formula	symmetry	method	average nearest-neighbor distance at the 13-coordinate Zn site [angstrom]
ZnAu2Al	Cm	DFT-r2SCAN	2.904